We ran r2SCAN+rVV10 on CsKSn2Bi2 (space group P3m1) and found that its K quadrupolar coupling magnitude is 0.725 MHz and its highest K NQR frequency is 0.362 MHz. When NiAgAu4 (space group P4/mmm, no. 123) is calculated with r2SCAN, the magnitude of the spin contribution to the nickel magnetic moment in the presence of SOC is 0.62 μB. When weberite-type Na2NiCrF7 is calculated with r2SCAN+U, the bulk modulus B is 68 GPa. When FrNiO2 (space group C2/m, no. 12) is calculated with r2SCAN+U, the Ni–O nearest-neighbor distance is 1.78 Å and the Fr–O nearest-neighbor distance is 3.02 Å. When Mg4NiRh5 (space group P4/mmm, no. 123) is calculated with r2SCAN, the lightness (L*) is 82, the redness (a*) is 0.00, the CIE 1976 b* coordinate is 2 and the C* is 2. When Tl2VCl4 (space group I4/mmm, no. 139) is calculated with r2SCAN+U+rVV10, the magnitude of the spin contribution to the vanadium magnetic moment in the presence of SOC is 2.45 μB. We ran r2SCAN on CaPtO3 (space group R-3) and found that its VB1–VB2 splitting is 0.13 eV. We ran r2SCAN+U on SrFeIrO6 (space group P312) and found that its electric field gradient (EFG) Vzz at oxygen nuclei is 6.35 ×10²¹ V/m², its oxygen electric field gradient (EFG) asymmetry parameter is 0.20, its O quadrupolar coupling magnitude is 3.93 MHz and its highest O NQR frequency is 1.17 MHz. We ran r2SCAN on C10H14O4 (space group C2, no. 5) and found that its r2SCAN-calculated gap in the absence of spin-orbit effects is 6.36 eV. When Li2CePuF8 (space group I-4) is calculated with r2SCAN+U, the atomic volume is 13.3 Å^3/atom. We ran r2SCAN+rVV10 on C14H13BClF2N3O (space group P-1, no. 2) and found that its distance to the convex hull is 240 meV per atom, its cohesive energy (E_coh) is 5.08 eV atom⁻¹ and its ρ_calc is 1.64 g/cm³. We ran r2SCAN on Ti2Ni3Al (space group P4/mmm, no. 123) and found that its reflectance at 450 nm is 49 %, its reflectance at 550 nm is 44 %, its reflectance at 633 nm is 35 % and its reflectance at 650 nm is 35 %.